r²SCAN predicts that Ca2In4S7O (R3m) has a static dielectric constant κ of 13.2.